In4Al2PSb5 (P3m1), +3% biaxial strain in the (0001) plane, other dimensions held by PBEsol -> lowest optical phonon at the zone centre (negative if imaginary) 24.60 cm⁻¹
HfZr3W4N4 (I4mm) by r²SCAN -> lowest optical phonon at the zone centre (negative if imaginary) 119.4 cm⁻¹
CuIn2AsSe2 (I-4m2), -1.5% biaxial strain in the (001) plane by PBEsol -> lowest optical phonon at the zone centre (negative if imaginary) 44.89 cm⁻¹
Si$_{2}$Te (Cmcm), pressurized to 2 GPa by r2SCAN+rVV10 -> lowest optical phonon at the zone centre (negative if imaginary) 34.33 cm⁻¹
Ag$_{2}$CuAsTe$_{4}$ (I-4) by r²SCAN -> lowest optical phonon at the zone centre (negative if imaginary) 24.61 cm⁻¹
MgSnO3 (P21/m), -1.5% biaxial strain in the (001) plane by MACE-MPA-0+D3(BJ) (machine-learned potential) -> lowest optical phonon at the zone centre (negative if imaginary) 89.44 cm⁻¹
ZnHg$_{3}$TeSe$_{3}$ (Cm) by r²SCAN -> lowest optical phonon at the zone centre (negative if imaginary) 18.17 cm⁻¹
SbRh$_{3}$ (Pm-3m) by r²SCAN -> lowest optical phonon at the zone centre (negative if imaginary) 116.8 cm⁻¹
Ti$_{2}$RhPtPb$_{2}$ (P-6m2) by PBEsol -> lowest optical phonon at the zone centre (negative if imaginary) 59.06 cm⁻¹
MgZr3N (Pmmm) by LDA -> lowest optical phonon at the zone centre (negative if imaginary) 132.0 cm⁻¹
HfW$_{2}$VC$_{4}$ (P4/mmm) by PBEsol -> lowest optical phonon at the zone centre (negative if imaginary) 90.03 cm⁻¹
TlBiSe2 (R3m) by optB88-vdW -> lowest optical phonon at the zone centre (negative if imaginary) 40.69 cm⁻¹